DFT results

compound	space group	case	theory	remark	result
bare (110)-oriented tantalum surface	-	ordered monolayer of the phosphonic acid C18H39O3P (R-PO(OH)2 → RPO3H* + ½ H2, R = octadecyl), coverage 4.35 molecules nm⁻², 1 per surface cell	rev-vdW-DF2	this kind of calculation missed its lab check	d$_{SAM}$ (top uncoated-surface atom to top adsorbate atom, excl. H) 21.3 Å
the aqueous cleavage of the Ge-Ge bond of Ge(SiH3)2(OH)-GeH3 (a cluster model of SiGe) by water	-	3 further explicit waters, in pure water, associative path	B3LYP-D4/C-PCM	this method missed its lab check; ωB97M-V's barriers for Ge and SiGe are far above those from measured etch rates	ΔG at 25 °C from the lower to the upper of the two points defining the ωB97M-V barrier 149.9 kJ/mol
bare (110)-oriented tungsten surface	-	O atom (bonded to C, and to W of the surface) of intact adsorbed tricarbonyl(2,3-dimethylbutadiene)ruthenium, 0.88 nm⁻² coverage	PBEsol ΔSCF on r²SCAN+rVV10 geometries	its lab check passed, but had no case like this; at best metastable, as a reacted form is lower	binding energy of the O 1s photoemission line (zero at the Fermi level, calibrated using one measured line) 530.93 eV
P42/nmc Hf$_{0.5}$Zr$_{0.5}$O$_{2}$ containing 1.56% uncompensated V_O per O site	-	ε$_{xx}$ = ε$_{yy}$ = -2% referred to the polar phase's (111) plane, this phase's own lowest-energy orientation, one SQS realization, Hf$_{16}$Zr$_{16}$O$_{63}$	DFT (r2SCAN)	the same calculation in r2SCAN+rVV10 missed its lab check; the tetragonal cell is distorted, and is tetragonal only on average	mean static k value at fixed strain 23.6; strain-clamped static relative permittivity normal to the film, c axis at about 55° to the normal 19.4; lowest principal static dielectric constant at constant strain 16.3; intermediate principal static dielectric constant (strain-clamped) 22.7; maximum principal value of the clamped static dielectric tensor (constant strain) 31.8
amorphous-SiO$_{2}$/β-Ga$_{2}$O$_{3}$(-201) stack	-	Si atom (bonded to 4 O at 1.61 to 1.64 Å; 5.1 Å into the amorphous SiO2 from the interface) in a stack	hybrid DFT (HSE06)	one small model of the interface	IAO atomic charge of silicon in the electronic ground state 1.85 e
ferroelectric Pca2_1 Hf$_{0.5}$Zr$_{0.5}$O$_{2}$(001) film sandwiched between Ti-terminated TiC(111) electrodes under short-circuit conditions	-	NaCl-type TiC strained onto a cation-ordered film of 8 cation planes, sharp-interface monodomain model, polarization relative to the cubic CaF₂-type structure	r²SCAN+rVV10	not checked against measurements; the film became distorted at an interface	mid-film out-of-plane polarization as a fraction of the bulk value 92 %
gas-phase dissociative electron attachment e⁻ + Te(SMe)2 → Te(SMe)⁻ + SMe	-	-	CCSD(T)//ωB97X-D3(BJ)	not checked against measurements	reaction threshold energy from thermochemistry at 0 K 0.15 eV
Ru (0001), bare	-	reaction HfCp(NMe2)3 → C11H22HfN3* + H* (by C-H scission; HfCp(NMe2)3 = (cyclopentadienyl)tris(dimethylamido)hafnium) at a full inhibitor layer of acetylacetone (enol) (bound by Hacac → C5H7O2* + ½ H2; 2.5 per nm²), cell footprint 1.57 nm², gas pressure set to 10 Pa	transition-state theory on r²SCAN+rVV10	not checked against measurements; assumes that the H is carried off; the inhibitors move aside, over an unknown barrier; with estimated vibrations	log10 of the net rate per site in s⁻¹ at 150 °C, ignoring competing reactions -11.9; log10 of the net rate per site in s⁻¹ at 250 °C, ignoring competing reactions -11.0; log10 of the net rate per site in s⁻¹ at 350 °C, ignoring competing reactions -10.3
amorphous GaZnO_x (Ga/Zn = 2/1)	-	Zn atom (neighbours O at 1.86, 1.86 and 1.92 Å; H at 1.68 Å; nearest metal Zn at 3.08 Å; 1.68 Å from the defect) at interstitial H (charge 0; as H on metal; nearest metals Zn at 1.7 Å, Zn at 2.8 Å, Ga at 3.2 Å, Ga at 3.3 Å and Ga at 3.4 Å)	HSE06 on r²SCAN geometries	a learned potential made the glass; this form is never the stable one in HSE06	s-projected atomic spin population (PAW sphere) -0.015 electrons; n$_{p}$↑ − n$_{p}$↓ within the atomic PAW sphere 0.038 electrons; d-projected spin population within the atomic PAW sphere 0.081 electrons
amorphous Ga2O3	-	O atom (bonded to 3 Ga; 3.08 Å from the defect) at interstitial H (charge +1; as a hydroxyl; nearest metals Ga at 2.4 Å, Ga at 2.4 Å, Ga at 2.7 Å, Ga at 2.7 Å and Ga at 2.7 Å)	HSE06 on r²SCAN geometries	such values missed their lab check; a learned potential made the glass	¹⁷O C_Q 6.29 MHz
sinoite (Si$_{2}$N$_{2}$O)	-	O vacancy (V$_\text{O}$), spin state with total moment 0 μB for defect charge +2 and 1 μB for defect charge +1	DFT (r2SCAN)	one charge is never the lowest (negative U); such energies were too low in their lab check	vertical photoluminescence energy for electron capture at charge +2 2.50 eV; vertical hole photoionization energy of the defect in charge state +2 3.13 eV
atomic F adsorbed on bare MgO(100)	-	coverage 0.71 per nm²	r²SCAN+rVV10	-	total Bader charge summed over the adsorbate atoms, net of nuclear charge -0.77 e; vacuum-level change caused by the adsorbate 0.39 eV; absolute Hirshfeld spin moment of the adsorbate 0.19 μB
gas-phase reaction [Ge(OtBu)2]2 → 2 Ge(OtBu)2	-	-	a collision-limit estimate on r²SCAN-D4//PBE0-D3(BJ)	not checked against measurements	common logarithm of an upper bound on the high-pressure-limit rate constant in s⁻¹ at 200 °C 9.7; common logarithm of an upper bound on the high-pressure-limit rate constant in s⁻¹ at 300 °C 11.6; common logarithm of an upper bound on the high-pressure-limit rate constant in s⁻¹ at 400 °C 13.0
the gas-phase silylation Ru(acac)2(CO)2 + SiH4 → Ru(SiH3)(acac)(CO)2 + Hacac	-	Hacac: acetylacetone (enol), acac: acetylacetonate	PW6B95-D3(BJ)//ωB97X-D3(BJ)	not checked against measurements	molar reaction enthalpy Δ$_{r}$H at T = 298 K 5.0 kJ/mol
4H-SiC	-	Cu at the Si position (Cu$_\text{Si}$), Si_h site, net magnetic moment 1 μB when the charge is -2 and 0 μB when it is -3	HISS	such values missed their lab check	vertical photoluminescence energy for electron capture at charge -2 0.31 eV; vertical photoionisation energy for electron release from charge state -3 0.89 eV; vertical emission energy for radiative hole capture at charge state -3 2.80 eV; vertical hole photoionization energy of the defect in charge state -2 3.37 eV
the gas-phase reaction MoI4 → MoI3 + I	-	-	a collision-limit estimate on CCSD(T)//PBE0-D3(BJ) with Lindemann falloff	not checked against measurements	log10(k$_{max}$ / s⁻¹) at 300 °C in 100 Pa N$_{2}$, with k$_{max}$ an upper bound on the rate constant -4.8
a parallel bilayer of GaSe-type AlS on H-MoTe2 in AbA CaaC stacking	-	sites lettered from the bottom, anions in capitals, strained to a common lattice	rev-vdW-DF2	not checked against measurements	calculated bandgap energy 0.76 eV
Li–Be pair (neutral atoms, isolated)	-	b = 0 trajectory on the lowest electronic state found, as a function of relative translational energy	scalar-relativistic Hartree-Fock	not checked against measurements	classical turning point at 1 eV 1.853 Å; classical turning point at 3 eV 1.475 Å; classical turning point at 10 eV 0.938 Å; classical turning point at 30 eV 0.626 Å; classical turning point at 100 eV 0.3992 Å; classical turning point at 300 eV 0.2322 Å
amorphous InGaZnO4 (cooled at 3 K/ps)	-	O atom (bonded to 1 In, 1 Ga and 1 Zn; 3.08 Å from the defect) at an O vacancy (charge +2; the missing O was bonded to 2 In and 2 Ga; nearest metals Ga at 2.0 Å, Ga at 2.3 Å, In at 2.5 Å, In at 2.5 Å and Ga at 3.0 Å)	LAK on r²SCAN geometries	such values missed their lab check; a learned potential made the glass	¹⁷O C_Q 4.76 MHz
beta-Si3N4	P63/m	B on Si's site next to interstitial H, net spin 1 μB at charge -1 and 0 μB at charge -2, in a metastable form at charge -1	hybrid DFT (HSE06)	it has rearranged away from the named sites; one charge is never the lowest (negative U); the pair isn't bound at some charges; such values missed their lab check	lattice relaxation energy in charge state -1, starting from the relaxed structure of charge state -2 0.85 eV; mean number of phonons emitted (Huang–Rhys factor) on relaxing in charge state -1 from the charge -2 geometry 10; ħΩ (charge -1, -1/-2 configuration coordinate) 73 meV; lattice relaxation energy in charge state -2, starting from the relaxed structure of charge state -1 0.95 eV; mean number of phonons emitted (Huang–Rhys factor) on relaxing in charge state -2 from the charge -1 geometry 11; ħΩ (charge -2, -1/-2 configuration coordinate) 82 meV
gaseous SiO	-	name: silicon monoxide	binary-encounter-Bethe (BEB) theory on Hartree-Fock orbitals with an ωB97M-V threshold	not checked against measurements	electron energy at which the ionization cross section peaks 74 eV
tetragonal MoSi$_{2}$	I4/mmm	Pt interstitial (Pt$_\text{i}$)	DFT (r2SCAN)	not checked against measurements; may not be converged with the cell's size	Pt defect formation energy (reference: elemental bulk Pt) 3.87 eV
CHCHC* → CHC* + CH* on Si-terminated NiSi$_{2}$(111)	-	-	harmonic transition-state theory on r²SCAN+rVV10//rev-vdW-DF2	the same calculation in rev-vdW-DF2 missed its lab check on barriers; a much lower path may exist	200 °C forward rate constant, log10(k/s⁻¹) -17.1; 300 °C forward rate constant, log10(k/s⁻¹) -11.8; 400 °C forward rate constant, log10(k/s⁻¹) -8.1; common logarithm of the rate constant of the back reaction in s⁻¹ per site, at 300 °C and unit coverages 1.9
breaking of the germanium-hydrogen bond in Ge(SiH$_{3}$)(OH)$_{2}$-H (a molecular model of SiGe) by the F⁻ ion in water	-	plus 3 explicit H2O, etchant conc. 1 M, proceeding associatively	PBE0-D3(BJ)/SMD//B3LYP-D4	this method missed its lab check; no saddle was found, so a constrained structure stands in for it; in ωB97M-V/SMD it lies below a neighboring minimum, so is no barrier from that side	Gibbs free energy of TS2 (Ge–H bond cleavage) relative to the separated reactants at 25 °C 119.8 kJ/mol
gas-phase ligand-exchange reaction Al(CH$_{3}$)$_{2}$Cl + Zn(C$_{2}$H$_{5}$)$_{2}$ → Al(C$_{2}$H$_{5}$)(CH$_{3}$)Cl + Zn(C$_{2}$H$_{5}$)(CH$_{3}$)	-	-	CCSD(T)//ωB97X-D3(BJ)	not checked against measurements	molar reaction enthalpy Δ$_{r}$H at T = 298 K -1.5 kJ/mol
Cl–Ti pair (neutral atoms, isolated)	-	zero of energy at infinitely separated atoms, lowest electronic state obtained	scalar-relativistic r²SCAN	not checked against measurements	two-body interaction energy at 0.2 Å separation 7288.9 eV; two-body interaction energy at 0.25 Å separation 4690.4 eV; two-body interaction energy at 0.3 Å separation 3109.6 eV; two-body interaction energy at 0.35 Å separation 2121.6 eV; two-body interaction energy at 0.4 Å separation 1502.9 eV; two-body interaction energy at 0.45 Å separation 1099.3 eV
N_O in a-In$_{2}$O$_{3}$	-	at an O site with original In–O bond lengths of 2.07, 2.08 and 2.14 Å	HISS	a learned potential made the glass; not checked against measurements, and a related check on crystals missed; a single hole may be bound too weakly; one site in one model	donor ionization energy (1+/0) 1.12 eV; charge-state transition level (0/1-) under the CBM 0.24 eV; charge-state transition level (1+/0) referenced to the VBM 1.85 eV; acceptor ionization energy (0/1-) 2.72 eV
gas-phase reaction GeH2Me2 → GeHMe2 + H	-	-	a collision-limit estimate on CCSD(T)//PBE0-D3(BJ)	not checked against measurements	common logarithm of an upper bound on the high-pressure-limit rate constant in s⁻¹ at 200 °C -22.6; common logarithm of an upper bound on the high-pressure-limit rate constant in s⁻¹ at 300 °C -15.7; common logarithm of an upper bound on the high-pressure-limit rate constant in s⁻¹ at 400 °C -10.8
cubic Mo	Im-3m	Al_Mo–F_Mo pair (with F off-center), 108-site cell, d$_{pair}$ = 1.91 Å, site-to-site distance 3.15 Å, 4 host neighbors in common, CN(F–Mo) = 4	RPBE on rescaled r²SCAN geometries	the same calculation in r2SCAN missed its lab check on indium's pairs in Cu and Ag; may include binding to the vacancy beside F	E$_{bind}$ (> 0 attractive, < 0 repulsive) 0.085 eV
the gas-phase dissociative ionization e⁻ + MgMe(NH2) → MgMe⁺ + NH2 + 2 e⁻	-	-	PBE0-D3(BJ)//ωB97X-D3(BJ)	not checked against measurements	reaction threshold energy from thermochemistry at 0 K 10.09 eV
Si	-	Ta interstitial (Ta$_\text{i}$), most stable configuration on the diffusion path	hybrid DFT (HSE06)	the same calculation in r2SCAN missed its lab check	Ω$_{rel}$ at q = 0 6.4 Å3
Ba–Pb pair (neutral atoms, isolated)	-	energetically lowest electronic state obtained	scalar-relativistic r²SCAN	-	excitation energy from the lowest to the next electron configuration found at 0.7 Å 0.05 eV; excitation energy from the lowest to the next electron configuration found at 0.8 Å 0.06 eV; excitation energy from the lowest to the next electron configuration found at 0.9 Å 0.18 eV; excitation energy from the lowest to the next electron configuration found at 1 Å 0.37 eV; excitation energy from the lowest to the next electron configuration found at 2.2 Å 0.75 eV; excitation energy from the lowest to the next electron configuration found at 2.4 Å 0.17 eV